Simulation summary

tetragonal calcium ruthenium rhodium germanide (CaRuRhGe2) in I-4m2
functional: r²SCAN
4d orbital population per Ru atom (occupied states): 7.6
occupied Ru 4d band center relative to the Fermi level: -2.24 eV
4d orbital population per Rh atom (occupied states): 8.5
occupied Rh 4d band center relative to the Fermi level: -2.78 eV
4s orbital population per Ge atom (occupied states): 1.4
occupied Ge 4s band center relative to the Fermi level: -9.18 eV

triclinic (N2H6)(C2O2N8) in P-1
functional: r2SCAN+rVV10
me*: 3.80 m₀

tetragonal intermetallic Pt15CuZn4 in P4/mmm
functional: r²SCAN
density of states at the Fermi level with spin-orbit coupling: 0.85 per eV per atom
E_coh (SOC): 4.64 eV atom⁻¹

trigonal barium manganese tin oxide (Ba3MnSn2O9) in P-3m1
functional: r2SCAN+U
average Bader charge of Ba: 1.58 e
average Bader charge of Mn: 2.03 e
average Bader charge of Sn: 2.57 e
average Bader charge of O: -1.32 e

rhombohedral sodium silver chloride (Na3Ag5Cl8) in R-3m
functional: r²SCAN
4d orbital population per Ag atom (occupied states): 9.9
occupied Ag 4d band centre relative to the VBM: -2.05 eV
3p orbital population per Cl atom (occupied states): 5.7
occupied Cl 3p band centre relative to the VBM: -3.12 eV

monoclinic rubidium potassium sodium chloride (Rb2K3NaCl6) in C2/m
functional: r2SCAN+rVV10
4p orbital population per Rb atom (occupied states): 6.0
occupied Rb 4p band centre relative to the VBM: -8.09 eV
3p orbital population per K atom (occupied states): 6.0
occupied K 3p band centre relative to the VBM: -10.90 eV
3p orbital population per Cl atom (occupied states): 5.8
occupied Cl 3p band centre relative to the VBM: -0.47 eV

orthorhombic intermetallic Sr2Ni3 in Cmce
functional: r²SCAN
CIE L*: 78
CIE a*: 1
CIELAB b*: 3
CIELAB chroma C*: 3

triclinic Ag2Se2O7 in P-1
functional: r²SCAN
elastic modulus c11: 67.9 GPa
elastic modulus c12: 33.4 GPa
elastic modulus c13: 30.3 GPa
elastic modulus c22: 53.7 GPa
elastic modulus c23: 28.0 GPa
elastic modulus c33: 58.0 GPa

cubic intermetallic Y6Mg23Ru in Fm-3m
functional: r²SCAN
ωp: 2.32 eV
√⟨v_F²⟩: 2.61 ×10⁵ m/s
ρ0λ product: 26.5 ×10⁻¹⁶ Ω m²

orthorhombic lanthanum ruthenium germanide (La4RuGe3) in Pmm2
functional: r²SCAN
ΔEf: -0.8 eV atom⁻¹

monoclinic bismuth titanium selenide (BiTi2Se6) in C2/m
functional: r2SCAN+rVV10
average Bader charge of Bi: 1.11 e
average Bader charge of Ti: 1.72 e
average Bader charge of Se: -0.76 e

monoclinic potassium thallium gallium chloride (K2TlGaCl4) in P2/m
functional: r2SCAN+rVV10
me*: 0.55 m₀

triclinic silver manganese oxide (AgMnO3) in P-1
functional: r2SCAN+U
Ag 4d partial density of states at the Fermi level per eV per Ag atom: 0.090
Mn 3d partial density of states at the Fermi level per eV per Mn atom: 0.042
O 2p partial density of states at the Fermi level per eV per O atom: 0.055

NbVCu in P21/m
functional: r²SCAN
shear elastic modulus: 58.9 GPa
Young's modulus: 158 GPa
ν: 0.34
density: 7.98 g cm⁻³
bulk modulus B: 163 GPa
Ranganathan–Ostoja-Starzewski anisotropy index: 0.29

trigonal intermetallic Au4ZnIn2Sn3 in P3m1, 119Sn Mössbauer spectrum
functional: r²SCAN
site-averaged isomer shift δIS (CaSnO3 or SnO2 reference): 2.34 mm/s

monoclinic potassium yttrium hafnium sulfide (K2YHfS4) in P2/m
functional: r²SCAN
mean atomic volume: 24 Å³/atom

tetragonal intermetallic ScHfZnIn in P4mm
functional: r²SCAN
EFG Vzz (In): -9.58 ×10²¹ V/m²
In quadrupolar asymmetry parameter ηQ: 0.00
In quadrupolar coupling magnitude: 179 MHz
highest zero-field quadrupole resonance frequency of the In nuclei: 29.8 MHz

cubic samarium cobalt germanide (Sm3Co4Ge13) in Pm-3n
functional: r²SCAN
Sm 5d partial density of states at the Fermi level per eV per Sm atom: 0.28
Co 3d partial density of states at the Fermi level per eV per Co atom: 0.38
Ge 4s partial density of states at the Fermi level per eV per Ge atom: 0.037
Ge 4p partial density of states at the Fermi level per eV per Ge atom: 0.20

monoclinic C24H34O6 in C2
functional: r2SCAN+rVV10 shifted to the HSE06 gap
index of refraction for c-polarized light (589 nm): 1.62
refractive index at 589 nm for light polarized along b: 1.67
refractive index at 589 nm normal to the bc plane: 1.79

monoclinic rubidium potassium silver chloride (RbKAgCl3) in P21/m
functional: r2SCAN+rVV10
3p orbital population per Cl atom (occupied states): 5.7
occupied Cl 3p band centre relative to the VBM: -1.37 eV

La3CuZn3 in Imm2
functional: r²SCAN
unscreened intraband plasma energy: 3.00 eV
lowest unscreened intraband plasma energy over electric-field directions: 2.56 eV
first (lowest) plasmon energy: 11.89 eV
quasi-static Q_LSPR (−ε1/ε2) at 633 nm: 0.77
solar absorptance αs (opaque): 33 %
VLT (10 nm film): 31 %

rhombohedral rubidium sodium promethium iodide (RbNa2PmI6) in R3
functional: r2SCAN+rVV10
first-neighbor distance r(Pm–I): 3.11 Å
first-neighbor distance r(Na–I): 3.13 Å
first-neighbor distance r(Rb–I): 3.51 Å

monoclinic C8H10FN3O5 in P21
functional: r2SCAN+rVV10
mean atomic volume: 9 Å³/atom

trigonal barium scandium vanadium oxide (BaScV2O8) in P-3m1
functional: HSE06
computed band gap: 0.0 eV